Simulation summary

At the transition-state theory on ωB97M-V//r2SCAN+rVV10 level, the reaction O-H* + SiMe3Cl → O-SiMe3* + HCl (SiMe3Cl = chlorotrimethylsilane) on amorphous HfO2 with 6.7 OH per nm² (1.19 nm² cell, gas at 10 Pa) (remark: r2SCAN+rVV10 missed its lab check on sticking probabilities; a lower path may exist; one patch of a glass that a learned potential made) shows an E_a(from adsorbed state, 250 °C) in the Arrhenius rate law of 0.97 eV, a log k (base 10, k in s⁻¹) for the surface reaction from the adsorbed state at 250 °C of 2.7 and a base-10 logarithm of the reactive sticking coefficient, 250 °C of -5.6.
At the HSE06 on r2SCAN+rVV10 geometries level, an anatase cell of 8 TiO₂ units with 2 Sc and 1 Mo occupying Ti positions (energetically most favorable arrangement found, stress-free monoclinic cell (Cm)) (remark: not checked against measurements) shows a calculated bandgap energy of 3.29 eV.
According to rev-vdW-DF2//r2SCAN+rVV10, the reaction Hf(NMe2)4 → C8H23HfN4* + H* (by C-H scission; Hf(NMe2)4 = tetrakis(dimethylamido)hafnium) at a full inhibitor layer of ethanethiol (bound by EtSH → C2H5S* + ½ H2; 6.1 per nm²), less one molecule per cell, on clean Cu(111) (in-plane cell area 1.48 nm²) (remark: not checked against measurements; a product has no bond to the surface, and might desorb) has a reaction energy before product desorption, relative to the separated reactants of 0.39 eV.
According to scalar-relativistic r2SCAN, a pair of neutral Mg and Sb atoms in vacuum (lowest unrestricted SCF solution located) has an expectation value of S² at a separation of 0.6 Å of 0.76, an expectation value of S² at a separation of 0.7 Å of 0.76, an expectation value of S² at a separation of 0.8 Å of 0.76, an expectation value of S² at a separation of 0.9 Å of 0.76, an expectation value of S² at a separation of 1 Å of 0.76 and an expectation value of S² at a separation of 1.1 Å of 0.76.